First-principles data

crystal & symmetry & case & theory & energy relative to the unstrained cell [meV/atom] & mean in-plane stress, positive in tension [GPa] \\
\hline
Ba$_5$P$_4$ & Cmce & +3% biaxial strain parallel to (001) & GGA-PBEsol & 13.25 & 2.169 \\